Computed values

Crystal, Symmetry, System, Theory, Remark, Result
RuSi, Pm-3m, in hydrostatic tension, GGA-PBEsol, -, negative pressure −P at an average linear strain of 0.8% 6.19 GPa; negative pressure −P at an average linear strain of 2% 14.3 GPa; negative pressure −P at an average linear strain of 4% 24.6 GPa
hexagonal cobalt metal (Co), No. 194, under negative hydrostatic pressure, RPBE, past the first instability in PBEsol, negative pressure −P at an average linear strain of 8% 25.6 GPa; negative pressure −P at an average linear strain of 10% 27.8 GPa; negative pressure −P at an average linear strain of 12% 29.0 GPa; negative pressure −P at an average linear strain of 14% 29.5 GPa; negative pressure −P at an average linear strain of 16% 29.5 GPa; negative pressure −P at an average linear strain of 18% 29.0 GPa